Calculated properties

1. bixbyite diindium trioxide (#206), Ir-on-In substitution (IrIn), charge +3, spin 3/2, on the In site with 6 O at a mean 2.18 Å, about S6 symmetry, nucleus: In with 6 O at 2.12 to 2.29 Å, 6.11 Å from the atom with the most spin, mean of 6 alike: DD-PBE0 on HSE06 geometries (remark: the isotropic part lacks core polarization) indium-115 isotropic HFC constant -2.84 MHz, b(¹¹⁵In) (A∥ = a + 2b) 0.15 MHz